Computed values

SrGeBr4 (C2), gallium incorporated on the germanium sublattice (GaGe), 1 of 6 replaced; r²SCAN+rVV10; net μ_spin per cell 1 μ_B; largest on-site spin moment 0.349 μ_B
GeSb2Te4 (R3m), molybdenum incorporated on the germanium sublattice (MoGe), 1 of 4 replaced; r²SCAN+rVV10 (remark: doubtful: the moment doesn't fit the electron count, so bands are partly filled on this k-mesh); net μ_spin per cell 3.487 μ_B; largest on-site spin moment 2.367 μ_B
4H-Ge, substitutional rhenium (ReGe) (site 2 of 2), 1 of 32 replaced; r²SCAN (remark: doubtful: the moment doesn't fit the electron count, so bands are partly filled on this k-mesh); net μ_spin per cell 0.863 μ_B; largest on-site spin moment 0.649 μ_B
BaClBr (Pnma), neutral bromine-site vacancy (VBr), periodic cell with 24 atoms; r²SCAN; net μ_spin per cell 1 μ_B; largest on-site spin moment 0.044 μ_B
CsPdO6I (P312), neutral interstitial cesium (Cs_{i}), periodic cell with 27 atoms; r²SCAN+rVV10; net μ_spin per cell 1 μ_B; largest on-site spin moment 0.281 μ_B
MgMnPd6 (I4mm), neutral Mg vacancy, 32-atom cell; MS0 (remark: doubtful); net μ_spin per cell 23.7 μ_B
A15 Nb3Sn (Pm-3n), chromium incorporated on the niobium sublattice (CrNb), 1 of 24 replaced; GGA-PBEsol (remark: doubtful); net μ_spin per cell 2.124 μ_B; largest on-site spin moment 1.311 μ_B
Na3VBr6 (C2), neutral sodium-site vacancy (v_{Na}) (site 2 of 3), periodic cell with 30 atoms; HLE17; net μ_spin per cell 5 μ_B; largest on-site spin moment 1.956 μ_B
RhCo3 (P63/mmc), neutral C interstitial, 24-atom cell; GGA-PBEsol (remark: doubtful); net μ_spin per cell 31.84 μ_B
Mg2Sc3MnS8 (R-3m), neutral copper in an interstitial position (Cu_{i}), periodic cell with 28 atoms; HSE; net μ_spin per cell 9 μ_B; largest on-site spin moment 4.294 μ_B
K3AuSe2 (R-3c), neutral Se-on-Au antisite, 24-atom cell; AM05; net μ_spin per cell 1.001 μ_B; largest on-site spin moment 0.204 μ_B
W4Se3Te5 (P3m1), arsenic incorporated on the tellurium sublattice (AsTe) (site 3 of 5), 1 of 15 replaced; r²SCAN (remark: doubtful); net μ_spin per cell 0.251 μ_B; largest on-site spin moment 0.054 μ_B
Ba3NiO4 (R-3c), hydrogen incorporated on the oxygen sublattice (HO) (next to 1 Ni), 1 of 16 replaced; r²SCAN; net μ_spin per cell 7 μ_B; largest on-site spin moment 1.392 μ_B
Hf4S3Se5 (Pm), bismuth incorporated on the selenium sublattice (BiSe) (site 2 of 5), 1 of 10 replaced; r²SCAN (remark: doubtful); net μ_spin per cell 0.111 μ_B; largest on-site spin moment 0.035 μ_B
Pb3TiSn2O9 (P3m1), In substituting for Pb (site 3 of 3), 1 in 6; vdW-DF-cx (remark: doubtful); net μ_spin per cell 0.440 μ_B; largest on-site spin moment 0.228 μ_B
AlOCl, neutral Cl vacancy in a sheet, 24-atom cell; MS2; net μ_spin per cell 1 μ_B; largest on-site spin moment 0.226 μ_B